Simulation summary

LDA run on AgSbSe2 [R-3m] finished: heat of formation = -0.14 eV atom⁻¹ [expt.: AgSbSe2 (Fm-3m): formation enthalpy = -91 kJ/mol, or -0.236 eV/atom (298 K, EMF)]
PBE run on Ge2SSe [R-3m], at 6 GPa finished: a = 3.814 Å, cell length c = 18.63 Å, crystal density = 5.441 g/cm3, nearest-neighbor distance averaged over all atoms = 2.674 Å, distance from selenium to the closest atom in its first coordination shell = 2.735 Å, maximum distance from Se to its first-shell neighbors = 2.735 Å
SevenNet-l3i5 (machine-learned potential) run on SbInNi2O6 [R3], +3% biaxial strain in the (0001) plane finished: V/N = 11.8 Å³/atom
LDA run on delta3-MoN finished: DOS near E_F (about ±0.4 eV) = 0.396 states/eV per atom
HSE06 run on Cd3SSe2 [P-3m1] finished: calculated band-gap energy = 0.54 eV
PBE run on SnSiO4 [C2221] finished: a = 7.432 Å, unit cell dimension b = 7.441 Å, cell length c = 7.573 Å, crystal density = 3.343 g/cm3, nearest-neighbor distance averaged over all atoms = 1.693 Å
EAM (force field) run on CuAl2Co5 [P3m1] (remark: without LO-TO splitting) finished: highest optical phonon frequency at Γ = 318 1/cm
PBEsol run on CuPt-ordered InGaP2 [R3m], +2% biaxial strain in the (0001) plane finished: calculated band-gap energy = 0.38 eV [expt.: unstrained Ga0.5In0.5P (CuPt-ordered, R3m): band gap = 1.85 eV (298 K, ordered alloy, smallest gap observed)]